| Compound | Symmetry | Method | Remark | Enthalpy of formation [eV atom⁻¹] |
|---|---|---|---|---|
| Fe5Ru4Si3 | Imm2 | GGA-PBEsol | - | -0.35 |
| CoPt4Fe3 | I4/mmm | GGA-PBEsol | not the ground state; doubtful | -0.18 |
| URu3B2 | P6/mmm | r²SCAN | - | -0.53 |
| Mn2RuGaN | P4/mmm | WC | doubtful: it includes the strain energy of another functional's geometry | -0.31 |